Computed values

[r2SCAN] HgZn2S3 [Cmc21, orthorhombic]: electronic permittivity = 6.25
[r2SCAN] Hg2SnCl6 [C2/m, monoclinic]: volume = 31 Å³/atom